First-principles data

OFR2 gives Fe2 Pd2 Sc3 Zr1 [I4mm] a DOS within ~0.4 eV of E_F of 0.513 states/eV per atom.
GGA-PBEsol gives Bi5SbWO12 [P1] (+3% biaxial strain in the (010) plane) a calculated direct gap E_g,dir of 2.369 eV.